First-principles data

## ruthenium [P6_3/mmc], interstitial O paired with Ni substituting for Ru, 96-site supercell, pair separation 3.11 Å, 2 common host neighbors, O coordinated by 4 Ru
r2SCAN results
remark: not checked against measurements
binding energy Eb (positive values indicate an attractive interaction): 0.074 eV